According to the study of adsorption in HSE06 (starting from r2SCAN's structures), the (001) face of triclinic C₁₆H₁₂N₂ClF [P-1, #2] has a H₂O adsorption energy (HSE06) of -0.16 eV.